r2SCAN predicts that Al4Nb2La (I4/mmm) has a DOS within ~0.2 eV of EF of 0.799 states/eV per atom. sX-LDA predicts that the (10-10) surface plane of ordered MgSe0.5Te0.5 (R-3m) (10.4-Å-thick slab) has a CBM depth below vacuum of 4.16 eV. HSE06 gives the (11-20) surface of Nb3VN4 (P3m1) (7.8 Å film) a DOS within ~0.2 eV of EF of 0.199 states/eV per atom. BLYP predicts that the (0001) surface plane of AlPdMg2 (P63/mmc) (17.2-Å-thick slab) has a work function Φ of 2.74 eV. PBEsol predicts that the (110) surface plane of Zn2NiRh (Fm-3m) (8.2-Å-thick slab) has a work function Φ of 4.77 eV. r2SCAN gives Fe2GeO5 (Cmcm) an atomic volume of 11.1 Å3/atom. LDA gives a neutral vacancy on the Ag sublattice (V_Ag) in Al4AgNi2Co (P4/mmm) (supercell size: 32 atoms, reference: pure elements) (remark: doubtful: it includes the strain energy of another functional's geometry) a ΔEf of 0.52 eV. optB88-vdW gives Ga6Pd4Ca (P-6m2) (remark: doubtful: it includes the strain energy of another functional's geometry) a formation energy from the elements of -0.55 eV per atom. mBEEF predicts that La at the Ti position (La_Ti) in MgAgAs-type PtTiGe (1 in every 8 substituted) (remark: doubtful: the moment doesn't fit the electron count, so bands are partly filled on this k-mesh) has a total spin magnetic moment of the cell of 0.788 μ_B and a highest spin magnetic moment among all atomic sites of 0.090 μ_B. r2SCAN predicts that a neutral In interstitial in CuIn (I4/m) (24-atom cell) has a largest atomic shift in the host crystal of 2.132 Å. PET-OMat-S (machine-learned potential) gives SrFeN2 (P21/c) a compression modulus of 89 GPa. PBEsol predicts that the (001) surface plane of In2SrI4 (C2/m) (16.4-Å-thick slab) has a surface energy per unit area of 0.06 J/m^2.